DFT results

[GGA-PBE] Nb₂CN(112̄0) surface [R3̄m], 7.9 Å film: density of states N(E) averaged over approximately EF ± 0.2 eV = 0.416 states/eV per atom
[GGA-PBE] AuCuSn2 [Pnnm], (001) surface, 4.4 Å film (remark: doubtful): density of states N(E) averaged over approximately EF ± 0.2 eV = 0.562 states/eV per atom
[LDA] BaCu(101̄0) surface [P6₃/mmc], 7.8 Å film: density of states N(E) averaged over approximately EF ± 0.2 eV = 0.686 states/eV per atom
[GGA-PBE] Pt2CdSn [P-6m2], (11-20) surface, 4.1 Å film (remark: doubtful): density of states N(E) averaged over approximately EF ± 0.2 eV = 0.619 states/eV per atom
[r²SCAN] Co2AgCu4 [C2/m], (100) surface, 15.8 Å film: density of states N(E) averaged over approximately EF ± 0.2 eV = 0.546 states/eV per atom, spin polarization near the Fermi level = -49.15 %, maximum local spin moment = 2.006 Bohr magnetons
[optB88-vdW] niobium diselenide [P6₃/mmc], 2D sheet, 1 layer: density of states N(E) averaged over approximately EF ± 0.2 eV = 0.941 states/eV per atom
[PW91] MnP-type rhodium germanide: density of states N(E) averaged over approximately EF ± 0.2 eV = 0.498 states/eV per atom
[GGA-PBEsol] TiNbSi4 [Pmma], (100) surface, 5.4 Å film: density of states N(E) averaged over approximately EF ± 0.2 eV = 0.435 states/eV per atom
[GGA-PBEsol] bcc iron(111) surface, 6.5 Å film: density of states N(E) averaged over approximately EF ± 0.2 eV = 1.109 states/eV per atom, spin polarization near the Fermi level = -29.63 %, maximum local spin moment = 2.900 Bohr magnetons
[r²SCAN] FeCo₃(112̄0) surface [P6̄m2], 7.4 Å film: density of states N(E) averaged over approximately EF ± 0.2 eV = 0.707 states/eV per atom, maximum local spin moment = 3.072 Bohr magnetons
[LDA] HfZrSe2Te2 [Pm] (remark: doubtful: the k-mesh, or the interpolation on it, may be too coarse): density of states N(E) averaged over approximately EF ± 0.2 eV = 0.216 states/eV per atom
[AM05] Ni₂InSb [Pmn2₁]: density of states N(E) averaged over approximately EF ± 0.2 eV = 0.431 states/eV per atom
[GGA-PBE] TaWMo₂(110) surface [Fm3̄m], 4.5 Å film: density of states N(E) averaged over approximately EF ± 0.2 eV = 0.886 states/eV per atom
[SCAN] WGeSi [I4mm], (110) surface, 11.6 Å film: density of states N(E) averaged over approximately EF ± 0.2 eV = 0.578 states/eV per atom
[vdW-DF-cx] ZrTiCS [R3m]: density of states N(E) averaged over approximately EF ± 0.2 eV = 0.383 states/eV per atom, average vF = 3.028 10⁵ m/s
[GGA-PBEsol] PdPtF₆(112̄0) surface [R3̄], 13.2 Å film: density of states N(E) averaged over approximately EF ± 0.2 eV = 0.865 states/eV per atom
[vdW-DF-cx] Ir₂NiSi₆(100) surface [I4/mmm], 3.9 Å film (remark: doubtful): density of states N(E) averaged over approximately EF ± 0.2 eV = 0.445 states/eV per atom
[LDA] Sc3CoC4 [Immm], (100) surface, 6.8 Å film: density of states N(E) averaged over approximately EF ± 0.2 eV = 0.762 states/eV per atom
[PBE+U] anti-CdI2-type Ti2O [P-3m1]: density of states N(E) averaged over approximately EF ± 0.2 eV = 0.366 states/eV per atom
[r²SCAN] hcp copper(0001) surface, 10.3 Å film: density of states N(E) averaged over approximately EF ± 0.2 eV = 0.337 states/eV per atom
[LDA] fcc palladium: density of states N(E) averaged over approximately EF ± 0.2 eV = 2.144 states/eV per atom, average vF = 2.971 10⁵ m/s
[GGA-PBEsol] LaIr₂Si₂ [I4/mmm]: density of states N(E) averaged over approximately EF ± 0.2 eV = 0.375 states/eV per atom
[GGA-PBE] FeB-type TiSi [Pnma], (100) surface, 12.9 Å film: density of states N(E) averaged over approximately EF ± 0.2 eV = 0.533 states/eV per atom
[GGA-PBE] TiNi₃Al₂(112̄0) surface [P3̄m1], 6.1 Å film: density of states N(E) averaged over approximately EF ± 0.2 eV = 0.621 states/eV per atom
[GGA-PBEsol] Ni₂AuSn [Fm3̄m]: density of states N(E) averaged over approximately EF ± 0.2 eV = 0.522 states/eV per atom, average vF = 6.739 10⁵ m/s, isotropic shear modulus μ (Hill approximation) = 30.63 GPa, E_VRH = 86.78 GPa, single-crystal elastic constant C11 = 181.5 GPa, single-crystal elastic constant C12 = 169.3 GPa
[GGA-PBEsol] ZrTi3N4 [C2/m]: density of states N(E) averaged over approximately EF ± 0.2 eV = 0.403 states/eV per atom
[GGA-PBE] WNbO₄(010) surface [Cmmm], 10.6 Å film: density of states N(E) averaged over approximately EF ± 0.2 eV = 0.452 states/eV per atom
[GGA-PBEsol] WMoSi₄(100) surface [Cmmm], 4.5 Å film: density of states N(E) averaged over approximately EF ± 0.2 eV = 0.719 states/eV per atom
[GGA-PBEsol] Au [Fm-3m], (001) surface, 16.3 Å film: density of states N(E) averaged over approximately EF ± 0.2 eV = 0.267 states/eV per atom
[LDA] PtNiGeSi(110) surface [P4mm], 4.7 Å film: density of states N(E) averaged over approximately EF ± 0.2 eV = 0.276 states/eV per atom
[LDA] WMo3 [Cmmm], (010) surface, 8.9 Å film (remark: doubtful): density of states N(E) averaged over approximately EF ± 0.2 eV = 0.864 states/eV per atom
[GGA-PBE] WRuO₄(100) surface [Cmmm], 13.5 Å film: density of states N(E) averaged over approximately EF ± 0.2 eV = 0.553 states/eV per atom